First-principles data

formula & space group & system & theory & remark & result \\
\hline
InScO$_{3}$ & No. 194 & for T = 300 K & DFT (r2SCAN) & - & lattice thermal conductivity along the a axis 14 W/m·K; b-axis lattice thermal conductivity 14 W/m·K; lattice thermal conductivity along the c axis 11 W/m·K \\
C40 tantalum disilicide & No. 181 & for T = 600 K & DFT (r2SCAN) & metallic, and in good metals electrons carry most of the heat; by r2SCAN, their part is 25 W/(m K) at 300 K; the lattice part leaves out scattering by electrons, so may be too high & lattice component of thermal conductivity (κ$_{l}$) 9.1 W/m·K; lattice thermal conductivity κ$_{pure}$ of isotopically pure material 9.1 W/m·K; κ$_{lat}$ (grain size 100 nm) 5.2 W/m·K; phonon thermal diffusivity 3.3 mm²/s; C$_{V}$ per unit volume 2.77 MJ/(m³ K); anharmonic phonon linewidth as a percentage of phonon frequency (weighted by heat capacity) 1.2 \\
ZnDyCsTe$_{3}$ & No. 63 & for T = 300 K & r²SCAN+rVV10 & - & lattice component of thermal conductivity (κ$_{l}$) 1.1 W/m·K; lattice thermal conductivity κ$_{pure}$ of isotopically pure material 1.1 W/m·K; κ$_{lat}$ (grain size 100 nm) 0.92 W/m·K; phonon thermal diffusivity 1.0 mm²/s; C$_{V}$ per unit volume 1.14 MJ/(m³ K); anharmonic phonon linewidth as a percentage of phonon frequency (weighted by heat capacity) 2.2 \\
Ge2Se3 & R-3m & at 600 K & r²SCAN+rVV10 & metallic, and in good metals electrons carry most of the heat; the lattice part leaves out scattering by electrons, so may be too high & lattice component of thermal conductivity (κ$_{l}$) 1.5 W/m·K; lattice thermal conductivity κ$_{pure}$ of isotopically pure material 1.5 W/m·K; κ$_{lat}$ (grain size 100 nm) 1.3 W/m·K; phonon thermal diffusivity 0.79 mm²/s; C$_{V}$ per unit volume 1.85 MJ/(m³ K); anharmonic phonon linewidth as a percentage of phonon frequency (weighted by heat capacity) 5.9 \\
SrW2O6 & C2/m & at 600 K & r²SCAN+U & - & lattice thermal conductivity along the a axis 2.7 W/m·K; b-axis lattice thermal conductivity 3.0 W/m·K; lattice thermal conductivity along the c axis 1.6 W/m·K \\
olivine ferric phosphate & No. 62 & for T = 600 K & r²SCAN+U & - & lattice thermal conductivity along the a axis 4.0 W/m·K; b-axis lattice thermal conductivity 3.9 W/m·K; lattice thermal conductivity along the c axis 4.4 W/m·K \\
AuSe$_{2}$O$_{5}$ & No. 15 & for T = 300 K & r²SCAN+rVV10 & - & lattice component of thermal conductivity (κ$_{l}$) 2.7 W/m·K; lattice thermal conductivity κ$_{pure}$ of isotopically pure material 2.7 W/m·K; κ$_{lat}$ (grain size 100 nm) 2.0 W/m·K; phonon thermal diffusivity 1.2 mm²/s; C$_{V}$ per unit volume 2.17 MJ/(m³ K); anharmonic phonon linewidth as a percentage of phonon frequency (weighted by heat capacity) 2.5 \\
Na2PtTeO6 & P-31c & at 300 K & DFT (r2SCAN) & - & lattice component of thermal conductivity (κ$_{l}$) 8.8 W/m·K; lattice thermal conductivity κ$_{pure}$ of isotopically pure material 8.8 W/m·K; κ$_{lat}$ (grain size 100 nm) 6.1 W/m·K; phonon thermal diffusivity 3.5 mm²/s; C$_{V}$ per unit volume 2.50 MJ/(m³ K); anharmonic phonon linewidth as a percentage of phonon frequency (weighted by heat capacity) 1.2 \\